Computed values

Within DFT (r2SCAN), YCoCuSi2 (I-4m2, No. 119) is found to have a colour CIELAB (L*) of 73, a colour CIELAB (a*) of 8, a colour CIELAB (b*) of 2 and a colour CIELAB (C*) of 8. HfSnS2 (R-3m, No. 166) was studied in DFT (r2SCAN), where its colour CIELAB (L*) equals 74, its colour CIELAB (a*) equals -1, its colour CIELAB (b*) equals 18 and its colour CIELAB (C*) equals 19. Within DFT (r2SCAN), Pt7Ga2Sn (I4/mmm, No. 139) is found to have a colour CIELAB (L*) of 82, a colour CIELAB (a*) of 0.00, a colour CIELAB (b*) of 1 and a colour CIELAB (C*) of 2. Cu11Sb3 (Amm2, No. 38) was studied in DFT (r2SCAN), where its colour CIELAB (L*) equals 83, its colour CIELAB (a*) equals 0.00, its colour CIELAB (b*) equals 3 and its colour CIELAB (C*) equals 3. Within r2SCAN+rVV10, Sr2RhGa (R3m, No. 160) is found to have a colour CIELAB (L*) of 77, a colour CIELAB (a*) of -1, a colour CIELAB (b*) of 1 and a colour CIELAB (C*) of 2. Ta3NiB7 (Cmcm, No. 63) was studied in DFT (r2SCAN), where its colour CIELAB (L*) equals 81, its colour CIELAB (a*) equals 0.00, its colour CIELAB (b*) equals 2 and its colour CIELAB (C*) equals 2. Within DFT (r2SCAN), Ba4PdAg3 (Pmm2) is found to have a colour CIELAB (L*) of 74, a colour CIELAB (a*) of 0.00, a colour CIELAB (b*) of 6 and a colour CIELAB (C*) of 6. Within DFT (r2SCAN), Y4ScSe5 (I4/m, No. 87) is found to have a colour CIELAB (L*) of 79, a colour CIELAB (a*) of 2, a colour CIELAB (b*) of 48 and a colour CIELAB (C*) of 48. Within DFT (r2SCAN), NiIr3Ga4 (I4/mmm, No. 139) is found to have a colour CIELAB (L*) of 78, a colour CIELAB (a*) of 1, a colour CIELAB (b*) of 10 and a colour CIELAB (C*) of 10. La2Pt3Sb (Fmmm, No. 69) was studied in DFT (r2SCAN), where its colour CIELAB (L*) equals 76, its colour CIELAB (a*) equals 2, its colour CIELAB (b*) equals 0.00 and its colour CIELAB (C*) equals 2. Within DFT (r2SCAN), Ca3Rh4Sn2 (C2/m, No. 12) is found to have a colour CIELAB (L*) of 78, a colour CIELAB (a*) of 1, a colour CIELAB (b*) of 3 and a colour CIELAB (C*) of 3. Within DFT (r2SCAN), Ta3GaB2 (P63/mmc) is found to have a colour CIELAB (L*) of 76, a colour CIELAB (a*) of 3, a colour CIELAB (b*) of 4 and a colour CIELAB (C*) of 4. Within DFT (r2SCAN), Ti4AuSnC2 (P-6m2, No. 187) is found to have a colour CIELAB (L*) of 76, a colour CIELAB (a*) of 1, a colour CIELAB (b*) of 4 and a colour CIELAB (C*) of 4. Within DFT (r2SCAN), HfZrNi (Cm, No. 8) is found to have a colour CIELAB (L*) of 80, a colour CIELAB (a*) of 1, a colour CIELAB (b*) of 2 and a colour CIELAB (C*) of 3. Within DFT (r2SCAN), Zr4SiC2Sb (P-6m2, No. 187) is found to have a colour CIELAB (L*) of 75, a colour CIELAB (a*) of 0.00, a colour CIELAB (b*) of 1 and a colour CIELAB (C*) of 1. DyFe2Ge2 (I4/mmm, No. 139) was studied in DFT (r2SCAN), where its colour CIELAB (L*) equals 74, its colour CIELAB (a*) equals 4, its colour CIELAB (b*) equals 5 and its colour CIELAB (C*) equals 7. Within DFT (r2SCAN), Zr2CuAg (Pmma, No. 51) is found to have a colour CIELAB (L*) of 80, a colour CIELAB (a*) of 1, a colour CIELAB (b*) of -5 and a colour CIELAB (C*) of 5. Within DFT (r2SCAN), RhAg3Zn4 (P4/mmm, No. 123) is found to have a colour CIELAB (L*) of 86, a colour CIELAB (a*) of 1, a colour CIELAB (b*) of 14 and a colour CIELAB (C*) of 14. La3Ag4Zn4 (Immm, No. 71) was studied in DFT (r2SCAN), where its colour CIELAB (L*) equals 84, its colour CIELAB (a*) equals 0.00, its colour CIELAB (b*) equals 5 and its colour CIELAB (C*) equals 5. YSc6Mg (P-6m2, No. 187) was studied in DFT (r2SCAN), where its colour CIELAB (L*) equals 79, its colour CIELAB (a*) equals 0.00, its colour CIELAB (b*) equals -3 and its colour CIELAB (C*) equals 3. Nb2Rh9Zn (P4/mmm, No. 123) was studied in DFT (r2SCAN), where its colour CIELAB (L*) equals 84, its colour CIELAB (a*) equals 2, its colour CIELAB (b*) equals -2 and its colour CIELAB (C*) equals 3. Within r2SCAN+rVV10, HgSb2 (I41/amd, No. 141) is found to have a colour CIELAB (L*) of 91, a colour CIELAB (a*) of -1, a colour CIELAB (b*) of -1 and a colour CIELAB (C*) of 1. ScHf5Fe6 (Immm, No. 71) was studied in DFT (r2SCAN), where its colour CIELAB (L*) equals 76, its colour CIELAB (a*) equals 6, its colour CIELAB (b*) equals 0.00 and its colour CIELAB (C*) equals 6. ScPd7P2 (I4/mmm, No. 139) was studied in DFT (r2SCAN), where its colour CIELAB (L*) equals 80, its colour CIELAB (a*) equals 2, its colour CIELAB (b*) equals 4 and its colour CIELAB (C*) equals 4. Sc2ZrGa4 (I4/mmm, No. 139) was studied in DFT (r2SCAN), where its colour CIELAB (L*) equals 73, its colour CIELAB (a*) equals 5, its colour CIELAB (b*) equals -1 and its colour CIELAB (C*) equals 5. Within DFT (r2SCAN), L12 trititanium aluminide is found to have a colour CIELAB (L*) of 81, a colour CIELAB (a*) of -3, a colour CIELAB (b*) of 4 and a colour CIELAB (C*) of 5. Within DFT (r2SCAN), Y2RuAu (P4/mmm) is found to have a colour CIELAB (L*) of 78, a colour CIELAB (a*) of -3, a colour CIELAB (b*) of 8 and a colour CIELAB (C*) of 9. SrAg12 (I4/mmm) was studied in DFT (r2SCAN), where its colour CIELAB (L*) equals 94, its colour CIELAB (a*) equals 0.00, its colour CIELAB (b*) equals 4 and its colour CIELAB (C*) equals 4. HfNiAs (P-6m2, No. 187) was studied in DFT (r2SCAN), where its colour CIELAB (L*) equals 72, its colour CIELAB (a*) equals -2, its colour CIELAB (b*) equals 1 and its colour CIELAB (C*) equals 2. pyrite-type rhodium diselenide was studied in DFT (r2SCAN), where its colour CIELAB (L*) equals 72, its colour CIELAB (a*) equals -6, its colour CIELAB (b*) equals -4 and its colour CIELAB (C*) equals 7. BaMgPd2Zn2 (P-3m1, No. 164) was studied in DFT (r2SCAN), where its colour CIELAB (L*) equals 86, its colour CIELAB (a*) equals 1, its colour CIELAB (b*) equals 13 and its colour CIELAB (C*) equals 13. La3Rh9B2As (P-3m1, No. 164) was studied in DFT (r2SCAN), where its colour CIELAB (L*) equals 76, its colour CIELAB (a*) equals 1, its colour CIELAB (b*) equals 2 and its colour CIELAB (C*) equals 3.